DFT results

Cu2WS4 in P-42c was studied in r2SCAN, where its r2SCAN high-frequency relative permittivity equals 5.61.

tetragonal ordered Cd0.2Zn0.8O in #115 was studied in HSE06, where its net spin moment equals 0.00 μB per atom.

MoGeAs in Cm was studied in HSE06, where its V/N equals 16.5 Å³ per atom.

triclinic B3Be2C2N7 in #1 was studied in rev-vdW-DF2, where its ρ equals 3.38 g/cc and its decomposition energy (negative if stable) equals 82 meV/atom.

Cs3Li2ScF8 in P-3m1 was studied in G0W0 from r2SCAN (with r2SCAN's spin-orbit coupling added), where its minimum vertical band gap from one-shot GW with spin-orbit coupling equals 10.11 eV and its calculated energy of the minimum direct gap above E_g in G₀W₀ with SO coupling equals 0.00 eV.

triclinic AlCrO8V2 in #2 was studied in HSE06, on the structure from r2SCAN+U, of the electrons alone, at long wavelengths, where its index of refraction (n) equals 2.233 and its Δn equals 0.167.

Be2GeSiP4 in Pc was studied in r2SCAN, where its net spin moment equals 0.00 μB per atom.

rhombohedral Cu3S8Zn in #148 was studied in r2SCAN, where its polarization-dependent reflectance difference (633 nm) equals 3 points, its average interband ε_2 from 800 to 2500 nm equals 9.7, its average 700–1350 nm optical absorption per particle volume for a small spherical nanoparticle in water equals 24.2 μm² per μm³ and its average 400–700 nm optical absorption per particle volume for a small spherical nanoparticle in water equals 7.6 μm² per μm³.

Within isotropic Eliashberg theory in r2SCAN, cubic N8NbYZr6 in #225 is found to have a superconducting critical temperature T_c (isotropic Migdal–Eliashberg, r2SCAN) of 16.7 K.

trigonal As2Li2Th in #164 was studied in r2SCAN+rVV10, where its V/N equals 22.1 Å³ per atom.

Within r2SCAN+U, with HSE06's ε∞, PuWO6 in R-3 is found to have a highest Γ-point phonon frequency including LO–TO splitting of 912 cm^-1 and a refractive index for light polarised along the slowest principal axis of 2.63.

Within r2SCAN, ZnSi2CN2 in I-4m2 is found to have a formation energy of -0.66 eV per atom.

Within r2SCAN, cubic Ge4Ru3Sb3 in #229 is found to have a bulk elastic modulus of 138 GPa.

L12-ordered AgCu3 was studied in r2SCAN, where its formation energy equals 0.10 eV per atom.

Within r2SCAN, tetragonal C4OYZr4 in #87 is found to have a ρ of 6.42 g/cc, a decomposition energy (negative if stable) of 50 meV/atom, a cohesion energy of 7.42 eV per atom and a total density of states (TDOS) at E_F of 0.17 per eV per atom.

Within r2SCAN, ZnIn6SbO12 in R-3 is found to have a formation energy of -1.69 eV per atom.

In the lab, FeF3 (R-3c) shows a formation enthalpy of -1042.3 kJ/mol (298 K). rhombohedral ferric fluoride in #167 was studied in r2SCAN+U, where its formation energy equals -2.64 eV per atom.

SrPbSe2 in R-3m was studied in HSE06, where its assured electron Fermi-surface complexity factor N_v*K* at the HSE06 level equals 1.1, its assured DOS mass m_d* for electrons from HSE06 equals 0.27 m₀, its minimum vertical separation between the two lowest conduction bands near the CBM (HSE06, up to 5 eV) equals 1.43 eV and its heavier-carrier mean m* from HSE06 equals 0.36 m₀.

Within r2SCAN, the (01-18) facet of rhombohedral B4OSc2Ti in #166 is found to have an E_vac − E_F of 3.49 eV.

Within r2SCAN+rVV10, cubic Ge10Te3 in #204 is found to have a ρ of 5.73 g/cc, a decomposition energy (negative if stable) of 34 meV/atom and a cohesion energy of 3.69 eV per atom.

rhombohedral AlAsSi2 in #160 was studied in DD-r2SCANH with spin-orbit coupling, where its DD-r²SCANH E_g(min. direct) − E_g(fundamental) equals 0.95 eV.

rhombohedral ordered ZnIn1.5Ga0.5O4 in #166 was studied in HSE06, where its formation energy equals -1.63 eV per atom.

Within r2SCAN+rVV10, orthorhombic CdHgZn in #40 is found to have a ħω_p,a of 7.07 eV, a plasma frequency for light polarized along b of 7.34 eV, a c-axis plasma energy ħω_p of 7.26 eV and a plasma frequency maximized over polarization directions of 7.34 eV.

Within r2SCAN+U, cubic MnMo2O4 in #227 (remark: the magnetic order is undecided) is found to have a largest site-resolved magnetic moment of 4.08 μ_B, a μ_0M_s of 0.00 T and a FM stabilisation energy against the most favourable competing order of -138 meV per magnetic atom.

trigonal ordered HgSe0.5S0.5 in #156 was studied in r2SCAN, where its V/N equals 27.9 Å³ per atom.

Within r2SCAN, tetragonal AgCd2O12Sr2V3 in #142 is found to have a calculated bandgap energy of 2.73 eV.

kappa-gallium sesquioxide in #33 was studied in PBEsol, where its net spin moment equals 0.00 μB per atom.

Within r2SCAN+U, the (11-23) facet of rhombohedral Al2MnNiO6 in #146 is found to have a surface energy γ of 1.78 J m-2.

orthorhombic tantalum oxide nitride in #29 was studied in r2SCAN, where its net spin moment equals 0.00 μB per atom.

tetragonal Co3Fe8Ga in #123 was studied in r2SCAN, where its ρ equals 8.17 g/cc, its decomposition energy (negative if stable) equals 32 meV/atom, its cohesion energy equals 4.66 eV per atom and its total density of states (TDOS) at E_F equals 0.35 per eV per atom.

Within r2SCAN+rVV10, Bi2Se3 in Fddd (remark: with spin-orbit coupling) is found to have a decomposition energy (negative if stable) of 32 meV/atom.

tetragonal AlGe2Ta4Ti in #140 was studied in r2SCAN, where its V/N equals 16.5 Å³ per atom.